First-principles data

[harmonic transition-state theory on optB88-vdW//rev-vdW-DF2] N-transfer step from adsorbed CH3C(CH2)(CH3)N to the Mo(111) surface, CH3C(CH2)(CH3)N* → CH3C(CH2)CH3* + N* (remark: the same calculation in rev-vdW-DF2 missed its lab check on barriers): log10 of the forward rate constant in s⁻¹ (200 °C) = 9.2, log10 of the forward rate constant in s⁻¹ (300 °C) = 10.0, log10 of the forward rate constant in s⁻¹ (400 °C) = 10.5, log10 of the backward rate constant in s⁻¹ (300 °C, per site at unit coverages) = 3.9
[LAK on r2SCAN geometries] InGaZnO4 (amorphous), O atom (bonded to 2 Ga and 1 Zn at 1.85 to 1.98 Å), quenched structure 1, no defects (remark: such values missed their lab check; a learned potential made the glass): quadrupole coupling C_Q of ¹⁷O = 4.94 MHz
[HSE06 on r2SCAN+rVV10 geometries] free-standing Hf0.5Zr0.5O2 slab (parent phase: polar orthorhombic Pca21, orientation: (111), cation layers: 2), Ps along c, interleaved Hf and Zr atomic layers, double-sided H2O adsorption, 4 per side per 45 Å² cell (remark: not checked against measurements; some molecules are loosely bound and turn easily; sensitive to the arrangement of H): vacuum level at the polarization's positive face minus that at its negative face = -0.38 eV, change in ionisation energy from the bare film (from the bulk band edge, mean of both faces) = -1.34 eV
[RPBE ΔSCF on r2SCAN+rVV10 geometries] bare (0001)-oriented ruthenium surface, surface Ru atom (bonded to H and 9 Ru, and to C of the adsorbate; 0.1 Å above the adsorbate-free surface's top heavy atom) beside reacted HCOOH (split into CHO2 (on Ru) and H (on Ru)), 0.99 nm⁻² coverage (remark: other products may be lower): core-level Ru 3d5/2 binding energy (from the Fermi level, calibrated to one measured line) = 279.85 eV, core-level Ru 3d5/2 binding-energy shift (relative to the substrate's own line) = -0.15 eV
[DD-r2SCAN] α-quartz SiO2 (P3221), S on O's site, in its lowest form at each charge (remark: not checked against measurements): lowest principal value of the elastic dipole (positive if it expands the crystal) (charge 0) = 0.8 eV, middle principal value of the elastic dipole (positive if it expands the crystal) (charge 0) = 3.3 eV, highest principal value of the elastic dipole (positive if it expands the crystal) (charge 0) = 9.8 eV
[PBEsol + Boltzmann transport with a constant mean free path] SrNi2P2 (I4/mmm), r2SCAN structure (remark: not checked against measurements): transverse orbital magnetoresistance Δρ/ρ (averaged over three axes, with field times mean free path at 100 T nm) = 1.1 %, transverse orbital magnetoresistance Δρ/ρ (averaged over three axes, with field times mean free path at 1000 T nm) = 35 %, longitudinal orbital magnetoresistance Δρ/ρ (averaged over three axes, with field times mean free path at 100 T nm) = 0.22 %, longitudinal orbital magnetoresistance Δρ/ρ (averaged over three axes, with field times mean free path at 1000 T nm) = 7.0 %
[r2SCAN+rVV10] zinc-blende indium monoarsenide, Sn on the In site (Sn_In): Bader charge of the Sn atom (defect charge +1) = 0.86 e
[RPBE-D3//r2SCAN+rVV10] octafluorocyclobutane adsorbed on bare anatase TiO2(101), associative (non-dissociative) adsorption at 0.86 nm⁻² (remark: not checked against measurements): adsorption energy (negative if bound) = -0.24 eV
[HSE06 ΔSCF on r2SCAN+rVV10 geometries] aminated monoclinic HfO2(001), with 3.8 bridging NH2 and 3.8 bridging OH per nm², N atom (in C6H18HfN3; bonded to 2 C and Hf, and to Hf of the surface) of the adsorbed product of the step N-H* + Hf(NMe2)4 → N-Hf(NMe2)3* + HNMe2, coverage 0.95 per nm² (remark: its lab check passed, but had no case like this; the surface is metastable, as it has a lower form; the product may have lower forms): core-level N 1s binding energy (from the vacuum level of the adsorbate-free surface, calibrated to one measured line) = 402.30 eV
[transition-state theory on rev-vdW-DF2//r2SCAN+rVV10] adsorbate-free Ge(100) with p(2×2) dimer buckling, SiCl4 adsorbed, lateral cell area 1.28 nm², under 10 Pa of gas (remark: this method missed its lab check on desorption): log10 of the equilibrium fractional coverage by the intact molecule, ignoring reactions (250 °C) = -8.7
[RPBE//r2SCAN+rVV10] initially bare NiSi(010), in the setting Pnma, whose b is the shortest axis, after adsorbing 14.2 F per nm², reaction F(g) → F(surface), 1.13 nm² cell (remark: not checked against measurements; a rebuilt layer, which a real surface needn't reach; the starting surface has a lower form): mean reaction energy (from zero up to this coverage) = -4.62 eV
[scalar-relativistic LDA] an isolated pair of neutral Co and Sn atoms, lowest electronic state found, relative to the separate atoms (remark: not checked against measurements): interaction energy (0.3 Å apart) = 8457.5 eV, interaction energy (0.35 Å apart) = 5697.2 eV, interaction energy (0.4 Å apart) = 3969.0 eV, interaction energy (0.45 Å apart) = 2863.3 eV, interaction energy (0.5 Å apart) = 2066.1 eV, interaction energy (0.6 Å apart) = 1090.4 eV
[ωB97X-D3(BJ)] the transition state of the gas-phase ligand exchange HfF4 + Al(C2H5)3 → Hf(C2H5)F3 + Al(C2H5)2F, singlet path, step 2 of 2: Hf-F distance (bond that the reaction breaks) = 2.27 Å, Hf-F Mayer bond order (bond that the reaction breaks) = 0.26, Al-C distance (bond that the reaction breaks) = 3.57 Å, Al-C Mayer bond order (bond that the reaction breaks) = 0.00, Hf-C distance (bond that the reaction forms) = 2.24 Å, Hf-C Mayer bond order (bond that the reaction forms) = 0.96
[HSE06 hybrid DFT] beta-Si3N4 (P63/m), Pd on Si's site, net spin 1 μB at charge +1 and 2 μB at charge 0 (remark: the spin is unsure; such values missed their lab check): relaxation energy (charge +1, from the geometry of charge 0) = 0.57 eV, Huang Rhys factor (charge +1, from the geometry of charge 0) = 13, effective phonon energy (charge +1, along the +1/0 configuration coordinate) = 33 meV, relaxation energy (charge 0, from the geometry of charge +1) = 0.63 eV, Huang Rhys factor (charge 0, from the geometry of charge +1) = 13, effective phonon energy (charge 0, along the +1/0 configuration coordinate) = 36 meV
[HSE06 on r2SCAN geometries] elemental silicon (Fd-3m, No. 227), ordered alloy with Sn substituting for 1 of 8 Si atoms, neutral Si7Sn supercell, space group P-43m, uniaxial tension along [111], all other stress components relaxed (remark: on a coarse k-mesh that may miss the band edges): band gap (from the highest filled to the lowest empty level, so zero if the guest adds carriers, at r2SCAN's highest stress) = 0.00 eV
[r2SCAN+rVV10] monoclinic (P21/c) HfO2 with Ni on 3.12% of the cation sites and compensating vacancies on 1.56% of the O sites, stress-free, one quasi-random Hf31NiO63 cell (remark: not checked against measurements): energy relative to the polar Pca21 phase = -39.2 meV per formula unit